Simulation summary

With SCAN+rVV10, we obtain for the (100) Se2TeY2 surface (space group Immm) (8.4 Å film) a theoretical minimum direct energy gap of 1.511 eV.